Computed values

1. amorphous InGaZnO4 of low density (4.75 g/cm³), O atom (bonded to 2 In and 2 Zn at 1.98 to 2.16 Å), defect-free, quenched sample 6: r²SCAN (remark: such values missed their lab check; a learned potential made the glass) quadrupole coupling C_Q of ¹⁷O 2.11 MHz, field-gradient asymmetry η 0.70
2. diamond cubic Si [Fd-3m], N on Si's site next to interstitial O, charge 0, C1 symmetry, local vibrational mode: the 4th highest of 4: r²SCAN isotope shift of the harmonic wavenumber (¹⁸O in place of ¹⁶O at the defect's O) -3.5 cm-1, isotope shift of the harmonic wavenumber (¹⁵N in place of ¹⁴N at the defect's N) -1.3 cm-1
3. amorphous Ga-Zn oxide (Ga:Zn = 5:1), O atom (bonded to 3 Ga at 1.86 to 1.88 Å), defect-free, quenched sample 1: r²SCAN (remark: such values missed their lab check; a learned potential made the glass) quadrupole coupling C_Q of ¹⁷O 5.49 MHz, field-gradient asymmetry η 0.55
4. gaseous Ru(CO)4(NMe3), name: tetracarbonyl(trimethylamine)ruthenium: ωB97X-D3(BJ) Hirshfeld charge on the Ru atom 0.17 e, least positive Hirshfeld charge on one carbonyl ligand -0.12 e, most positive Hirshfeld charge on one carbonyl ligand -0.05 e, Hirshfeld charge on the trimethylamine ligand 0.23 e
5. RuF5 on Al-terminated RuAl(100): detailed balance with unit sticking on rev-vdW-DF2 (remark: this method missed its lab check on binding energies) log10 of the desorption rate constant in s⁻¹ (200 °C) -75.6, log10 of the desorption rate constant in s⁻¹ (300 °C) -59.2, log10 of the desorption rate constant in s⁻¹ (400 °C) -47.7
6. amorphous HfO2 with 6.7×10¹⁴ OH/cm², bis(ethylcyclopentadienyl)ruthenium adsorbed on a full inhibitor layer of (dimethylamino)trimethylsilane (bound by SiMe3(NMe2) + H* → SiC3H9* + C2H7N; 2.5 per nm²), less one molecule per cell,, 1.19 nm² cell, gas at 10 Pa: transition-state theory on r²SCAN+rVV10 (remark: not checked against measurements; one patch of a glass that a learned potential made; with estimated vibrations) log10 of the equilibrium fractional coverage by the intact molecule, ignoring reactions (250 °C) -5.1
7. CH2CHCC(ads) → CHCHCC(ads) + H(ads) on the Mo(110) surface: harmonic transition-state theory on r²SCAN+rVV10//rev-vdW-DF2 (remark: the same calculation in rev-vdW-DF2 missed its lab check on barriers) log10 of the forward rate constant in s⁻¹ (200 °C) 8.7, log10 of the forward rate constant in s⁻¹ (300 °C) 9.5, log10 of the forward rate constant in s⁻¹ (400 °C) 10.1, log10 of the backward rate constant in s⁻¹ (300 °C, per site at unit coverages) 5.2
8. the reaction NH2NH* → NH2N* + H* on Rh(211): harmonic transition-state theory on RPBE//rev-vdW-DF2 log10 of the forward rate constant in s⁻¹ (200 °C) 5.6, log10 of the forward rate constant in s⁻¹ (300 °C) 7.3, log10 of the forward rate constant in s⁻¹ (400 °C) 8.5, log10 of the backward rate constant in s⁻¹ (300 °C, per site at unit coverages) 3.6
9. tetragonal YC2 [I4/mmm]: r²SCAN+SOC + Boltzmann transport (remark: the same calculation in r2SCAN missed its lab check) phonon-limited resistivity at 373 K (along a) 24.0 μΩ cm, phonon-limited resistivity at 373 K (along c) 12.9 μΩ cm, phonon-limited resistivity at 373 K (averaged over directions) 18.7 μΩ cm
10. bare (0001)-oriented cobalt surface, C atom (bonded to H and 2 C, and to Co of the surface; one of 3 alike) of intact adsorbed benzene, coverage 1.19 per nm²: r²SCAN ΔSCF on r²SCAN+rVV10 geometries (remark: its lab check passed, but had no case like this) core-level C 1s binding energy (from the Fermi level, calibrated to one measured line) 284.24 eV
11. product complex of the vapor-phase ligand redistribution SiCl4 + AlI3 → SiCl3I + AlClI2, singlet: PBE0-D3(BJ)//ωB97X-D3(BJ) (remark: not checked against measurements) enthalpy at 298 K relative to the separated reactants -25.7 kJ/mol
12. initial intermediate in aqueous-phase In–As bond breaking by HF in the InCl2(H2O)–AsH2 cluster model of InAs, 3 further explicit waters, etchant at 1 mol/L, a path on which the metal first binds the new group; at this point: with the bond whole and a new group other than water on the metal: ωB97M-V/SMD//B3LYP-D4 In-As Wiberg bond order (bond to the leaving group) 0.94, intrinsic atomic orbital charge on the central In 1.06 e, intrinsic atomic orbital charge on the leaving As -0.12 e, In-F Wiberg bond order (new bond) 0.34
13. gas-phase reaction e + CFBr2I → CBr2I + F⁺ + 2e: PBE0-D3(BJ)//ωB97X-D3(BJ) thermochemical threshold energy at 0 K 21.64 eV
14. quartz (SiO2) [#154], phosphorus–fluorine complex (P_Si–F_i), charge +1, spin 1/2, about C1 symmetry, nucleus: O with 2 Si at 1.63 to 1.65 Å, 2.18 Å from the atom with the most spin: DD-PBE0 on HSE06 geometries (remark: HSE06, which gave the structure, may spread the hole too far) isotropic ¹⁷O hyperfine coupling a -66.7 MHz, axial ¹⁷O hyperfine coupling b (A∥ = a + 2b) -23.2 MHz, quadrupole coupling eQVzz/h of ¹⁷O -5.01 MHz, net spin on the atom (in its Voronoi cell) 0.128 electrons
15. ferroelectric Pca2_1 ZrO2(001) film sandwiched between W(110) electrodes under short-circuit conditions, 8 cation planes thick, bcc W strained to fit the film, abrupt single-domain model, polarization counted from cubic fluorite: PBEsol on r²SCAN+rVV10 geometries (remark: the same calculation in HSE06 missed its lab check) electron barrier (interface that the polarization points away from) 1.40 eV, electron barrier (interface that the polarization points toward) 1.51 eV, hole barrier (interface that the polarization points away from) 2.45 eV, hole barrier (interface that the polarization points toward) 2.34 eV
16. bare TiN(100), reaction Mo(C6H6)2 → C12H11Mo* + H* (by C-H scission, on the surface's metal atoms) at a full inhibitor layer of bis(dimethylamino)dimethylsilane (bound by SiMe2(NMe2)2 → SiC4H12N* + C2H6N*; 1.1 per nm²), less one molecule per cell,, 1.78 nm² cell, gas at 10 Pa: transition-state theory on optB88-vdW//r²SCAN+rVV10 (remark: not checked against measurements; a structure isn't fully relaxed; its electronic state is in doubt; with estimated vibrations) log10 of the reaction probability per collision (250 °C) -9.1